Computed values

2H-AlP, (11-20)-oriented surface, 11.7 Å thick film by PET-OMat-S (machine-learned potential) → γ_surf 0.80 J/m^2
Sc2InAl3N6 in Cm, neutral N vacancy (next to 2 Al, 2 In and 2 Sc), 36-atom cell, from the pure elements by SevenNet-l3i5+D3(BJ) (machine-learned potential) → formation energy E_f 2.57 eV
1T-HfS2 in P-3m1, sheet, 3 layers by DFT-LDA → effective mass of electrons 0.42 m_0
HfSn2 in P6222 by DFT (PBE) → density of states within about 0.4 eV of the Fermi energy 0.421 states/eV per atom